Calculated properties

Calculations on the (1 1 0) Nb4Ru5Zn surface in P4/mmm (6.7 Å slab) with vdW-DF2 yield a workfunction of 4.79 eV.

With OFR2, we obtain for GeSeO in P3_1 an E_f of -0.82 eV/atom.

With rVV10, we obtain for an atomically thin sheet of HgB2C8N8 in P-3m1 (thickness 1 layer) a cleavage energy E_cl of 0.37 J m⁻².

With PBEsol, we obtain for the (1 1 0) ScHf4Zn5 surface in P4/mmm (4.6 Å slab) a DOS within ~0.2 eV of E_F of 1.187 states/eV per atom.

With vdW-DF-cx, we obtain for the point defect Zr_Pd[0] (site 1 of 4) in YZr2Pd9 in P4/mmm (supercell size: 24 atoms, reference: pure elements) (remark: doubtful: it includes the strain energy of another functional's geometry) a formation enthalpy of 3.02 eV.

With r2SCAN, we obtain for IrSiTe in P2_1/c a CBM effective mass of 1.24 mₑ.

With MACE-MPA-0+D3(BJ) (machine-learned potential), we obtain for Cd5S3SeTe in Imm2 (remark: without LO-TO splitting) a highest Γ-point phonon frequency of 265 1/cm.

With HSE06, we obtain for the point defect F_O (next to 1 Cu and 1 Mo) in CuMoO4-III (1 of 16 replaced) (remark: not the ground state) a computed energy of the lowest unoccupied state relative to the highest occupied state of 0.000 eV, a total magnetization of the cell of 3 μ_B and a largest local magnetic moment (spin contribution) of 0.732 μ_B.